Relaxed structures from a DFT study of these cases:
- solid Fe(C4H6O2)(CO)4 (C4H6O2 has SMILES C=CC(=O)OC); molecular crystal
- gaseous Fe(C4H6O2)(CO)4 (C4H6O2 has SMILES C=CC(=O)OC)

They can include metastable forms, forms that only their symmetry keeps from distorting, and reference structures, such as a clean host or a free molecule. Many lattices were held, and may come from another functional.

The crystal (Fe(C4H6O2)(CO)4), relaxed in rev-vdW-DF2 with the lattice free:
{"group": "P2_1/c", "cell": {"a": 6.295, "b": 5.926, "c": 26.224, "beta": 99.02}, "sites": [["C", "4e", 0.0461, 0.063, 0.8414], ["C", "4e", 0.1626, 0.2254, 0.5429], ["C", "4e", 0.163, 0.0714, 0.3065], ["C", "4e", 0.284, 0.1877, 0.421], ["C", "4e", 0.3623, 0.0874, 0.9218], ["C", "4e", 0.39, 0.0079, 0.8027], ["C", "4e", 0.408, 0.5311, 0.5628], ["C", "4e", 0.4538, 0.6358, 0.151], ["Fe", "4e", 0.2971, 0.2093, 0.8448], ["H", "4e", 0.0759, 0.2475, 0.5758], ["H", "4e", 0.0799, 0.1824, 0.0092], ["H", "4e", 0.1174, 0.1606, 0.4263], ["H", "4e", 0.1776, 0.0455, 0.5345], ["H", "4e", 0.2547, 0.5523, 0.4273], ["H", "4e", 0.3952, 0.0494, 0.4333], ["O", "4e", 0.0719, 0.5677, 0.7805], ["O", "4e", 0.1154, 0.0324, 0.1611], ["O", "4e", 0.2573, 0.6656, 0.5551], ["O", "4e", 0.2995, 0.5308, 0.1516], ["O", "4e", 0.3819, 0.1954, 0.057], ["O", "4e", 0.448, 0.6177, 0.2738]]}

A free molecule (8 C, 1 Fe, 6 H and 6 O atoms), relaxed in rev-vdW-DF2:
21
pbc="F F F"
H 2.87 -2.384 -1.494
H 1.558 -3.023 -2.558
H 1.431 -3.153 -0.761
H 1.372 1.647 1.127
H 0.465 2.818 0.03
H 0.145 0.975 -1.64
O -2.56 2.445 -1.261
O -2.483 2.289 2.849
O 0.158 -0.72 2.911
O -2.666 -1.635 -0.077
O 1.939 -0.85 0.441
C -2.007 1.782 -0.49
C -1.952 1.687 2.011
C -0.291 -0.157 2.01
C -2.076 -0.686 0.233
O 1.094 -1.276 -1.63
C 1.246 -0.514 -0.512
C 1.789 -2.544 -1.602
C 0.643 1.784 0.326
C 0.479 0.746 -0.626
Fe -1.154 0.768 0.714

A free molecule (8 C, 1 Fe, 6 H and 6 O atoms), relaxed in rev-vdW-DF2:
21
pbc="F F F"
H 2.413 2.305 2.255
H 0.875 2.904 2.989
H 1.195 3.112 1.223
H 1.615 -1.586 -0.843
H 0.49 -2.809 -0.046
H -0.242 -1.045 1.58
O -2.754 -2.513 0.498
O -1.664 -2.174 -3.463
O 0.812 0.892 -2.746
O -2.663 1.607 -0.49
O 1.978 0.871 0.071
C -2.045 -1.81 -0.087
C -1.377 -1.602 -2.495
C 0.178 0.272 -2.008
C -1.991 0.684 -0.693
O 0.665 1.2 1.902
C 1.083 0.493 0.817
C 1.338 2.465 2.099
C 0.719 -1.762 -0.245
C 0.321 -0.77 0.686
Fe -0.947 -0.733 -1.004
